## pristine In0.5Ga0.5As (110) facet, surface As atom (bonded to Ga and 2 In, and to Si of the adsorbate; 0.4 Å below the adsorbate-free surface's top heavy atom) beside reacted SiH2I2 (split into H2ISi (on As) and I (on In)), coverage 0.69 per nm²
HSE06 ΔSCF on r²SCAN+rVV10 geometries results
remark: its lab check passed, but had no case like this; the alloy is an ordered stand-in; other products may be lower
XPS chemical shift of As 3d5/2 from the substrate component: 0.55 eV